Calculated properties

Within VASP (PBEsol with hybrid band edges), a crystal of GaSb with zinc doping of 10^19.3 per cm³, thermally annealed at 400 °C following 700 °C growth at anion share 0.85 under hydrogen at 10^−1 bar is found to have a log10 of the p-type carrier density in 1/cm³ of 19.30, a solid solubility as log10(atoms/cm³) of 20.46 and a solute supersaturation Δμ of -0.591 eV.

Within r2SCAN+rVV10, monoclinic ZrSe$_2$S in P2$_1$/m is found to have a magnetization M of 0.00 μB per atom.